In7RhGeO8 (space group F-43m) / r²SCAN (remark: without LO-TO splitting) / ω_max(Γ) 712 cm⁻¹
MnGaSe3 (space group Pnma), at 300 K / r²SCAN / third- to second-order force ratio F3/F2 in percent at classical thermal displacements 21 / percentage contribution of four-phonon processes to the scattering of heat-carrying phonons 8 / percent of lattice heat conduction due to interband phonon tunneling 6
AlB2-type niobium diboride (space group P6/mmm) / r²SCAN / (s11 + s12) at T = 0 K 1.83 1/TPa / S13 at 0 K -0.79 1/TPa / S33 at 0 K 3.02 1/TPa
Mg2BN2Br (space group C2/c), conduction electrons / r2SCAN+SOC / peak relaxation-time-normalized power factor at 300 K 2.5 ×10¹⁰ W/(m K² s) / peak relaxation-time-normalized power factor at 600 K 6.8 ×10¹⁰ W/(m K² s) / peak relaxation-time-normalized power factor at 900 K 12 ×10¹⁰ W/(m K² s)